Formula  System  Functional  Result
[SbF6]⁻ anion in water  geometry: octahedral, multiplicity: 1  ωB97M-V/SMD//B3LYP-D4 with no outer waters  Wiberg index W_Sb–F 0.53
SbF(OH)4²⁻ (aq)  five-coordinate, distorted square pyramid, S = 0  ωB97M-V/SMD//B3LYP-D4 with no outer waters  Wiberg index W_Sb–F 0.25; min. Sb–O(hydroxo) Wiberg bond order (WBO) 0.45; WBI_max(Sb–OH) 0.59